DFT results

triclinic SnGe2SSe2 (space group P1) by HSE06 hybrid DFT (remark: doubtful: the k-points may have missed a band edge, or a crossing of bands) -> calculated E_gap (HOMO-LUMO) 0.194 eV
trigonal Cd7HgS6Te2 (space group P3m1), neutral vacancy on the Te sublattice (site 2 of 2), 48-site supercell by r²SCAN+D3(BJ)-ATM -> calculated E_gap (HOMO-LUMO) 0.000 eV
monoclinic Ga4VO8 (space group C2/m), Co-for-Ga substitution (4-fold site), 1/8 substitution by GW (G₀W₀@r²SCAN) -> calculated E_gap (HOMO-LUMO) 1.733 eV
HfSn3S5Se3 (space group Cm), Te substituting for Se (site 2 of 3), 1 in 6 by DFT-LDA -> calculated E_gap (HOMO-LUMO) 0.059 eV
HCoOCl (space group P63mc) by PBEsol+SOC -> calculated E_gap (HOMO-LUMO) 0.249 eV
trigonal Ga4B2As5Sb (space group P3m1), neutral As-on-B antisite defect (site 2 of 2), 36-site supercell by DFT (PBEsol) -> calculated E_gap (HOMO-LUMO) 0.000 eV
tetragonal CuAlI4 (space group I-4), Si-for-Al substitution, 1/5 substitution by DFT (PBEsol) -> calculated E_gap (HOMO-LUMO) 0.224 eV
indium monoantimonide (InSb), Pd-for-In substitution, 1/16 substitution by SOGGA -> calculated E_gap (HOMO-LUMO) 0.000 eV